Calculated properties

isolated nickel adatom on the (100) surface of copper subjected to 3% tensile biaxial strain | transition-state theory on PBEsol with r²SCAN+rVV10's prefactor (remark: not checked against measurements) | rate per path of hopping in the easiest direction (25 °C) 0.00047 s⁻¹ | rate per path of hopping in the easiest direction (100 °C) 0.76 s⁻¹ | rate per path of hopping in the easiest direction (250 °C) 3500 s⁻¹ | rate per path of hopping in the easiest direction (400 °C) 370000 s⁻¹